Simulation summary

1. Cu3Fe2Se6O18 (P21/c): r2SCAN+U elastic tensor component C46 -0.3 GPa